According to r2SCAN meta-GGA, cubic Na4Br3Cl (space group Pm-3m, no. 221) (-1% biaxial strain in the (001) plane) has a mean electron effective mass of 0.34 m_e.
According to DFT-LDA, tetragonal Sr2HfSnO6 (space group P4/m, no. 83) (remark: doubtful) has a mean electron effective mass of 0.47 m_e.